Relaxed structures from a DFT study of interstitial F at the 90° Shockley partial in Si (Fd-3m)

They can include metastable forms and reference structures, such as a clean host or a free molecule. Learned potentials proposed many of the starting structures, and made any amorphous part.

The defect in the dipole's cell (FSi576, net moment 1 μB), relaxed in r2SCAN:
577
Lattice="18.8433 -18.9121 -0.0004 21.0148 18.9121 -0.0003 0 0 15.3992" pbc="T T T"
Si 16.48 -12.979 0.036
Si 23.091 -12.992 0.044
Si 18.69 -12.195 0.033
Si 25.262 -12.156 0.039
Si 11.936 -9.844 0.026
Si 7.474 -6.66 0.049
Si 9.703 -5.789 0.045
Si 30.763 3.395 0.045
Si 30.737 5.805 0.036
Si 32.967 6.673 0.04
Si 26.267 9.028 0.014
Si 21.79 9.846 0
Si 28.498 9.853 0.031
Si 15.172 12.178 0.025
Si 21.757 12.206 0.034
Si 17.352 12.996 0.027
Si 23.972 12.991 0.046
Si 21.017 -16.153 0.093
Si 16.592 -15.337 0.069
Si 9.69 -3.373 0.066
Si 31.816 -2.91 0.08
Si 5.069 -2.752 0.103
Si 38.025 -0.391 0.127
Si 35.806 0.424 0.142
Si 35.405 2.773 0.069
Si 8.65 2.9 0.128
Si 4.348 3.567 0.098
Si 17.26 15.345 0.069
Si 23.874 15.352 0.084
Si 19.437 16.156 0.077
Si 2.489 0.4 0.177
Si 4.743 -0.395 0.254
Si 31.442 -0.625 0.434
Si 9.086 0.621 0.531
Si 29.251 -0.612 1.443
Si 11.352 0.631 1.428
Si 15.724 -0.394 1.694
Si 24.554 0.385 1.692
Si 26.437 -3.559 1.825
Si 13.139 -3.472 1.824
Si 19.873 -3.549 1.832
Si 28.66 -2.858 1.809
Si 22.103 -2.754 1.825
Si 15.437 -2.74 1.822
Si 22.317 -0.402 1.754
Si 17.98 0.398 1.759
Si 18.281 2.746 1.82
Si 11.776 2.912 1.786
Si 20.521 3.547 1.836
Si 13.989 3.601 1.805
Si 14.054 5.94 1.845
Si 15.307 -9.825 1.924
Si 21.953 -9.841 1.92
Si 28.525 -9.789 1.872
Si 17.534 -9.05 1.915
Si 24.15 -9.031 1.912
Si 30.737 -6.762 1.874
Si 17.553 -6.689 1.876
Si 24.169 -6.686 1.876
Si 13.082 -5.852 1.878
Si 19.781 -5.906 1.87
Si 26.377 -5.903 1.859
Si 25 2.711 1.862
Si 27.349 3.385 1.892
Si 27.372 5.796 1.916
Si 20.635 5.907 1.872
Si 16.26 6.711 1.867
Si 22.872 6.69 1.886
Si 9.691 6.806 1.864
Si 16.281 9.055 1.904
Si 22.903 9.054 1.92
Si 11.905 9.829 1.874
Si 25.137 9.833 1.934
Si 18.48 9.855 1.915
Si 17.711 -16.14 2.009
Si 19.907 -15.348 2.011
Si 13.131 -12.986 1.965
Si 19.798 -12.992 1.967
Si 15.35 -12.191 1.956
Si 21.994 -12.196 1.962
Si 10.82 -9.023 1.954
Si 10.825 -6.62 1.957
Si 32.922 -5.965 1.957
Si 6.319 -5.891 1.98
Si 32.867 -3.632 2.018
Si 6.244 -3.518 2.017
Si 35.012 -2.764 1.997
Si 8.463 -2.65 2.027
Si 32.045 2.708 1.973
Si 5.445 2.768 2.034
Si 34.247 3.561 1.984
Si 7.572 3.664 2.04
Si 7.513 5.996 1.97
Si 29.617 6.629 1.956
Si 29.615 9.032 1.953
Si 18.444 12.209 1.954
Si 25.11 12.207 1.966
Si 20.643 13.001 1.964
Si 20.541 15.357 2.004
Si 22.738 16.148 2.016
Si 1.424 -0.402 2.099
Si 34.813 -0.398 2.077
Si 32.625 0.394 2.149
Si 39.035 0.411 2.083
Si 5.808 0.42 2.204
Si 8.086 -0.312 2.39
Si 12.364 -0.303 3.421
F 26.879 0.033 3.5
Si 14.654 0.408 3.595
Si 29.369 0.366 3.616
Si 12.018 -2.646 3.741
Si 25.349 -0.513 3.671
Si 19.044 -0.4 3.694
Si 21.289 0.408 3.704
Si 14.995 2.752 3.721
Si 17.218 3.543 3.748
Si 10.775 3.762 3.736
Si 18.634 -9.849 3.847
Si 25.232 -9.817 3.842
Si 20.846 -9.065 3.84
Si 14.19 -9.026 3.847
Si 27.428 -9.033 3.798
Si 14.202 -6.653 3.808
Si 20.856 -6.714 3.802
Si 27.43 -6.709 3.787
Si 29.645 -6.003 3.789
Si 16.452 -5.895 3.797
Si 23.065 -5.929 3.796
Si 29.642 -3.685 3.765
Si 23.127 -3.587 3.762
Si 16.54 -3.535 3.754
Si 18.796 -2.752 3.756
Si 25.337 -2.84 3.755
Si 28.664 2.66 3.782
Si 21.606 2.754 3.758
Si 23.876 3.532 3.767
Si 17.325 5.9 3.787
Si 23.982 5.896 3.804
Si 10.783 6.067 3.776
Si 26.242 6.649 3.817
Si 13.001 6.746 3.774
Si 19.542 6.698 3.799
Si 13.003 9.067 3.794
Si 19.574 9.057 3.835
Si 15.199 9.846 3.834
Si 21.79 9.845 3.847
Si 21.017 -16.152 3.945
Si 16.574 -15.347 3.929
Si 16.467 -12.988 3.891
Si 23.091 -12.99 3.894
Si 18.679 -12.206 3.887
Si 25.263 -12.152 3.888
Si 11.958 -9.814 3.878
Si 7.475 -6.661 3.899
Si 9.704 -5.79 3.895
Si 9.692 -3.374 3.916
Si 31.757 -2.776 3.905
Si 35.38 2.767 3.936
Si 30.877 3.504 3.893
Si 4.349 3.569 3.948
Si 30.798 5.877 3.882
Si 33.01 6.718 3.89
Si 26.265 9.037 3.852
Si 28.499 9.851 3.88
Si 15.166 12.182 3.878
Si 21.757 12.206 3.883
Si 17.343 13.007 3.883
Si 23.973 12.99 3.895
Si 17.248 15.36 3.928
Si 23.874 15.352 3.935
Si 19.427 16.163 3.936
Si 5.069 -2.752 3.954
Si 31.553 -0.403 4.046
Si 37.97 -0.389 4.021
Si 2.49 0.402 4.033
Si 8.65 2.899 3.978
Si 4.744 -0.395 4.105
Si 35.72 0.411 4.061
Si 9.089 0.62 4.381
Si 11.355 0.631 5.277
Si 15.724 -0.394 5.546
Si 28.795 -0.651 5.621
Si 17.98 0.397 5.615
Si 24.528 0.398 5.647
Si 11.777 2.913 5.635
Si 28.523 -9.791 5.719
Si 30.733 -6.774 5.712
Si 17.549 -6.694 5.73
Si 24.143 -6.712 5.729
Si 13.082 -5.853 5.729
Si 19.778 -5.91 5.725
Si 26.346 -5.949 5.714
Si 19.869 -3.551 5.69
Si 26.384 -3.619 5.696
Si 13.14 -3.473 5.676
Si 28.599 -2.939 5.696
Si 22.098 -2.755 5.69
Si 15.437 -2.741 5.674
Si 22.301 -0.4 5.65
Si 18.281 2.745 5.67
Si 24.993 2.725 5.672
Si 27.339 3.414 5.661
Si 20.52 3.547 5.686
Si 13.991 3.6 5.654
Si 27.367 5.815 5.72
Si 14.055 5.939 5.693
Si 20.635 5.906 5.72
Si 16.261 6.709 5.716
Si 22.872 6.69 5.731
Si 9.69 6.804 5.712
Si 11.905 9.82 5.714
Si 13.113 -13.003 5.826
Si 19.792 -12.998 5.819
Si 15.336 -12.203 5.814
Si 21.988 -12.205 5.814
Si 21.942 -9.854 5.771
Si 15.3 -9.834 5.778
Si 17.529 -9.056 5.769
Si 24.137 -9.051 5.764
Si 10.82 -9.023 5.805
Si 10.825 -6.62 5.809
Si 6.32 -5.892 5.828
Si 32.899 -5.932 5.787
Si 32.828 -3.586 5.827
Si 7.513 5.995 5.819
Si 29.618 6.626 5.798
Si 29.616 9.03 5.806
Si 16.281 9.055 5.752
Si 22.904 9.054 5.767
Si 25.137 9.833 5.778
Si 18.479 9.856 5.763
Si 18.442 12.21 5.801
Si 25.111 12.207 5.813
Si 20.642 13 5.813
Si 17.707 -16.144 5.863
Si 19.902 -15.352 5.863
Si 6.246 -3.519 5.866
Si 8.465 -2.651 5.877
Si 34.979 -2.746 5.854
Si 39.033 0.409 5.941
Si 31.994 2.7 5.868
Si 5.445 2.768 5.884
Si 34.214 3.538 5.86
Si 7.571 3.663 5.889
Si 20.538 15.356 5.854
Si 22.736 16.147 5.866
Si 1.423 -0.403 5.951
Si 34.591 -0.401 5.985
Si 32.286 0.343 6.122
Si 5.81 0.42 6.054
Si 8.088 -0.312 6.239
Si 12.366 -0.303 7.272
Si 14.656 0.409 7.447
Si 27.817 0.351 7.452
Si 27.42 -9.058 7.65
Si 27.414 -6.742 7.639
Si 29.636 -6.076 7.639
Si 16.443 -5.905 7.65
Si 29.634 -3.779 7.622
Si 16.533 -3.542 7.607
Si 23.164 -3.548 7.62
Si 18.79 -2.755 7.613
Si 25.379 -2.763 7.612
Si 12.018 -2.645 7.592
Si 19.032 -0.401 7.559
Si 25.589 -0.411 7.55
Si 21.271 0.409 7.582
Si 28.378 2.66 7.64
Si 14.996 2.752 7.572
Si 21.61 2.754 7.605
Si 17.219 3.542 7.598
Si 23.886 3.536 7.607
Si 10.777 3.763 7.585
Si 17.326 5.899 7.635
Si 23.982 5.899 7.65
Si 10.784 6.068 7.624
Si 13.002 6.748 7.622
Si 19.543 6.698 7.648
Si 13.002 9.069 7.641
Si 16.466 -12.99 7.744
Si 23.088 -12.997 7.745
Si 18.679 -12.205 7.738
Si 25.259 -12.163 7.739
Si 11.931 -9.852 7.729
Si 18.638 -9.846 7.699
Si 25.224 -9.831 7.693
Si 14.169 -9.05 7.698
Si 20.851 -9.056 7.692
Si 7.476 -6.661 7.748
Si 14.191 -6.669 7.66
Si 20.869 -6.699 7.656
Si 23.081 -5.901 7.651
Si 9.704 -5.789 7.745
Si 30.72 5.791 7.742
Si 26.245 6.648 7.652
Si 32.954 6.661 7.744
Si 26.265 9.035 7.694
Si 19.574 9.057 7.683
Si 21.791 9.844 7.695
Si 15.194 9.858 7.673
Si 28.499 9.852 7.729
Si 15.156 12.199 7.708
Si 21.757 12.205 7.731
Si 17.338 13.009 7.727
Si 23.973 12.989 7.742
Si 21.016 -16.157 7.795
Si 16.571 -15.349 7.782
Si 9.693 -3.373 7.766
Si 31.747 -2.862 7.782
Si 5.07 -2.753 7.803
Si 35.376 2.761 7.792
Si 8.652 2.9 7.826
Si 30.73 3.374 7.758
Si 4.347 3.564 7.798
Si 17.236 15.361 7.772
Si 23.876 15.35 7.783
Si 19.417 16.16 7.782
Si 37.936 -0.395 7.856
Si 2.491 0.398 7.882
Si 35.669 0.399 7.896
Si 4.747 -0.396 7.954
Si 31.236 -0.588 8.106
Si 9.092 0.622 8.228
Si 11.355 0.633 9.125
Si 29.005 -0.617 9.172
Si 15.721 -0.394 9.402
Si 26.414 -3.599 9.533
Si 13.138 -3.474 9.526
Si 19.877 -3.547 9.542
Si 28.626 -2.906 9.509
Si 15.435 -2.741 9.526
Si 22.108 -2.743 9.543
Si 22.343 -0.39 9.504
Si 17.977 0.399 9.477
Si 24.581 0.409 9.488
Si 18.284 2.746 9.52
Si 24.959 2.748 9.547
Si 11.778 2.914 9.485
Si 20.525 3.548 9.535
Si 13.992 3.603 9.504
Si 14.056 5.941 9.543
Si 15.294 -9.841 9.627
Si 21.947 -9.849 9.621
Si 28.523 -9.799 9.571
Si 17.525 -9.058 9.618
Si 24.142 -9.043 9.614
Si 30.738 -6.795 9.57
Si 17.55 -6.695 9.58
Si 24.155 -6.701 9.578
Si 32.909 -5.964 9.646
Si 13.079 -5.855 9.58
Si 19.78 -5.906 9.576
Si 26.36 -5.935 9.56
Si 27.262 3.49 9.561
Si 20.636 5.907 9.569
Si 27.338 5.864 9.597
Si 16.26 6.713 9.56
Si 22.873 6.691 9.58
Si 9.691 6.798 9.563
Si 16.28 9.059 9.592
Si 22.904 9.054 9.615
Si 11.907 9.804 9.571
Si 25.138 9.831 9.625
Si 18.48 9.855 9.61
Si 18.441 12.21 9.646
Si 17.708 -16.145 9.711
Si 19.903 -15.352 9.711
Si 13.097 -13.02 9.672
Si 19.794 -12.997 9.668
Si 15.324 -12.211 9.661
Si 21.99 -12.202 9.663
Si 10.815 -9.027 9.655
Si 10.824 -6.623 9.659
Si 6.32 -5.892 9.678
Si 32.841 -3.629 9.696
Si 6.247 -3.519 9.714
Si 34.981 -2.757 9.706
Si 8.465 -2.651 9.726
Si 31.963 2.654 9.706
Si 5.447 2.766 9.732
Si 34.186 3.521 9.7
Si 7.573 3.661 9.739
Si 7.513 5.991 9.669
Si 29.6 6.625 9.657
Si 29.612 9.03 9.657
Si 25.111 12.205 9.66
Si 20.642 12.998 9.659
Si 20.537 15.355 9.698
Si 22.736 16.144 9.713
Si 1.415 -0.407 9.792
Si 34.598 -0.411 9.844
Si 39.018 0.404 9.774
Si 5.817 0.419 9.9
Si 32.297 0.301 9.984
Si 8.093 -0.312 10.087
Si 12.358 -0.302 11.121
Si 28.026 0.307 11.178
Si 25.729 -0.401 11.343
Si 14.645 0.412 11.295
Si 25.411 -2.745 11.449
Si 12.015 -2.645 11.441
Si 19.05 -0.399 11.41
Si 21.3 0.41 11.432
Si 14.996 2.755 11.422
Si 17.22 3.547 11.447
Si 10.776 3.76 11.436
Si 18.641 -9.843 11.547
Si 25.229 -9.826 11.542
Si 20.854 -9.051 11.54
Si 27.424 -9.051 11.499
Si 14.17 -9.049 11.547
Si 14.192 -6.669 11.509
Si 20.879 -6.693 11.504
Si 27.423 -6.732 11.486
Si 29.641 -6.053 11.48
Si 16.445 -5.903 11.499
Si 23.092 -5.891 11.498
Si 29.643 -3.748 11.451
Si 16.536 -3.54 11.457
Si 23.189 -3.535 11.465
Si 18.794 -2.752 11.462
Si 28.401 2.649 11.462
Si 21.602 2.759 11.465
Si 23.866 3.547 11.478
Si 17.325 5.905 11.484
Si 23.973 5.908 11.51
Si 10.783 6.065 11.477
Si 13.002 6.742 11.475
Si 19.544 6.698 11.498
Si 26.227 6.675 11.525
Si 13.005 9.061 11.497
Si 19.575 9.056 11.531
Si 15.201 9.839 11.525
Si 21.793 9.841 11.546
Si 21.022 -16.154 11.64
Si 16.568 -15.349 11.625
Si 16.465 -12.99 11.589
Si 23.092 -12.993 11.593
Si 18.679 -12.203 11.585
Si 25.262 -12.159 11.588
Si 11.932 -9.85 11.578
Si 7.474 -6.659 11.599
Si 9.702 -5.789 11.595
Si 9.69 -3.374 11.616
Si 31.773 -2.883 11.647
Si 35.371 2.757 11.631
Si 30.737 3.376 11.601
Si 4.352 3.567 11.646
Si 30.725 5.792 11.59
Si 32.956 6.663 11.592
Si 26.257 9.052 11.556
Si 28.496 9.854 11.581
Si 15.17 12.172 11.56
Si 21.759 12.202 11.579
Si 17.345 13.001 11.577
Si 23.976 12.983 11.593
Si 23.877 15.345 11.63
Si 17.248 15.354 11.619
Si 19.426 16.158 11.629
Si 5.07 -2.754 11.65
Si 37.953 -0.396 11.703
Si 2.502 0.4 11.715
Si 35.691 0.399 11.74
Si 8.65 2.898 11.677
Si 4.752 -0.397 11.795
Si 31.32 -0.604 12.017
Si 9.088 0.62 12.082
Si 29.067 -0.614 13.024
Si 11.351 0.632 12.978
Si 15.713 -0.393 13.244
Si 22.407 -0.389 13.335
Si 17.965 0.402 13.312
Si 24.683 0.398 13.302
Si 11.777 2.913 13.336
Si 28.523 -9.794 13.422
Si 30.739 -6.781 13.416
Si 17.556 -6.691 13.428
Si 24.165 -6.693 13.426
Si 13.078 -5.854 13.427
Si 19.788 -5.901 13.423
Si 26.37 -5.923 13.407
Si 26.434 -3.585 13.376
Si 13.136 -3.473 13.374
Si 19.888 -3.542 13.387
Si 28.652 -2.897 13.358
Si 15.432 -2.74 13.372
Si 22.124 -2.737 13.384
Si 18.281 2.749 13.373
Si 24.982 2.744 13.392
Si 27.285 3.477 13.397
Si 13.99 3.602 13.355
Si 20.522 3.552 13.394
Si 14.055 5.941 13.397
Si 20.633 5.91 13.424
Si 27.348 5.855 13.441
Si 16.261 6.711 13.415
Si 22.871 6.692 13.442
Si 9.69 6.802 13.414
Si 11.906 9.815 13.419
Si 13.106 -13.012 13.519
Si 19.8 -12.991 13.514
Si 15.331 -12.206 13.508
Si 21.995 -12.197 13.511
Si 15.299 -9.836 13.475
Si 21.953 -9.843 13.469
Si 17.53 -9.053 13.466
Si 10.816 -9.025 13.504
Si 24.147 -9.036 13.462
Si 10.823 -6.622 13.507
Si 32.924 -5.988 13.493
Si 6.318 -5.891 13.529
Si 32.877 -3.662 13.542
Si 34.202 3.53 13.545
Si 7.513 5.993 13.52
Si 29.605 6.628 13.504
Si 29.613 9.032 13.505
Si 16.282 9.056 13.45
Si 22.902 9.055 13.472
Si 25.137 9.83 13.491
Si 18.482 9.851 13.461
Si 18.446 12.204 13.496
Si 25.11 12.204 13.519
Si 20.646 12.995 13.509
Si 20.544 15.351 13.546
Si 17.72 -16.14 13.55
Si 19.912 -15.347 13.556
Si 6.244 -3.518 13.565
Si 35.003 -2.762 13.555
Si 8.462 -2.651 13.576
Si 1.443 -0.404 13.629
Si 39.065 0.413 13.601
Si 31.982 2.662 13.551
Si 5.445 2.767 13.583
Si 7.572 3.662 13.59
Si 22.741 16.144 13.56
Si 34.655 -0.411 13.695
Si 32.377 0.32 13.849
Si 5.808 0.419 13.751
Si 8.085 -0.313 13.939
Si 12.36 -0.303 14.972
Si 28.088 0.319 15.06
Si 14.649 0.409 15.146
Si 19.039 -0.4 15.234
Si 25.766 -0.405 15.209
Si 21.283 0.409 15.234
Si 27.426 -9.042 15.349
Si 27.428 -6.721 15.336
Si 29.647 -6.039 15.332
Si 16.445 -5.902 15.345
Si 23.098 -5.887 15.346
Si 29.663 -3.732 15.308
Si 16.534 -3.539 15.301
Si 23.193 -3.531 15.31
Si 18.791 -2.752 15.302
Si 25.417 -2.742 15.291
Si 12.015 -2.646 15.291
Si 28.431 2.658 15.307
Si 14.993 2.752 15.272
Si 21.616 2.754 15.314
Si 17.215 3.545 15.299
Si 23.895 3.529 15.334
Si 10.776 3.762 15.286
Si 17.324 5.902 15.337
Si 10.783 6.067 15.327
Si 13 6.75 15.326
Si 13.002 9.073 15.348
Si 18.647 -9.837 15.395
Si 25.231 -9.822 15.391
Si 14.174 -9.044 15.395
Si 20.86 -9.046 15.389
Si 14.193 -6.665 15.356
Si 20.884 -6.689 15.352
Si 23.984 5.894 15.362
Si 26.249 6.636 15.39
Si 19.541 6.7 15.351
Si 19.573 9.058 15.385
Si 15.201 9.844 15.382
